Calculated properties

When WMoO6 (Pm) is calculated with DFT-LDA (remark: doubtful: it includes the strain energy of another functional's geometry), the ΔHf is -2.3 eV atom⁻¹.
We ran GGA-PBEsol on HfZrC2 (P4/mmm) and found that its ΔHf is -1.0 eV atom⁻¹.
We ran PET-MAD-S 1.6 (machine-learned potential) on Sn2Ge2SSe3 (Pm) (remark: doubtful: it includes the strain energy of another functional's geometry) and found that its ΔHf is -0.3 eV atom⁻¹.
We ran r²SCAN+D3(BJ) on HfSn3S8 (C2/m) and found that its ΔHf is -0.9 eV atom⁻¹.
When Pd2GeSi (Pmn21) is calculated with PET-OMAD-S (machine-learned potential), the ΔHf is -0.6 eV atom⁻¹.
When a sheet of Bi5SbTe9 (Cm) (1 layer) is calculated with DFT-LDA, the ΔHf is -0.1 eV atom⁻¹.
When InGa2Al2As5 (R3m) is calculated with MS2 (remark: doubtful: it includes the strain energy of another functional's geometry), the ΔHf is -0.4 eV atom⁻¹.
We ran PET-OMat-S (machine-learned potential) on indium(III) antimonide (Pa-3) and found that its ΔHf is 0.0 eV atom⁻¹. Experiment gives InSb (cubic, F-43m) a formation enthalpy of -30.5 kJ/mol (298 K).
We ran DFT-LDA on In9Al2GaAs12 (Cm) (remark: doubtful: it includes the strain energy of another functional's geometry) and found that its ΔHf is -0.2 eV atom⁻¹.
When TiNbSi4 (F222) is calculated with GGA-PBE, the ΔHf is -0.6 eV atom⁻¹.
When Al5As4Sb (I-4m2) is calculated with MACE-MPA-0 (machine-learned potential), the ΔHf is -0.4 eV atom⁻¹.
When WPBr (R3m) is calculated with DFT-LDA (remark: doubtful: it includes the strain energy of another functional's geometry), the ΔHf is -0.3 eV atom⁻¹.